Compound	System	Method	Remark	Electric quadrupole coupling constant C_Q of the O-17 nucleus [MHz]	Quadrupolar asymmetry
a-InGaZnO$_{4}$ at a low density of 4.75 g/cm³	O atom (bonded to 1 In, 1 Ga and 2 Zn at 1.94 to 2.18 Å), quenched, defect-free, sample ID 8	DFT (r2SCAN)	such values missed their lab check; a learned potential made the glass	-4.75	0.54